Simulation summary

TiN (titanium(III) nitride) (space group Fm-3m), (100) cleavage through a layer of substitutional O on N sites, 2.79 O per nm² or 1 per 4 primitive cells of the plane, neutral cell, cut between atomic planes 2.12 Å apart, with Ti and N outermost on both sides
functional: PBEsol on rescaled r2SCAN geometries
remark: not checked against measurements
change in the relaxed work of separation per O atom (its segregation energy from the crystal to the new surface, negative if it embrittles): -0.36 eV
relative change in the relaxed work of separation (from the pure crystal's): -5.5 %
relaxed work of separation (both faces together): 2.81 J/m²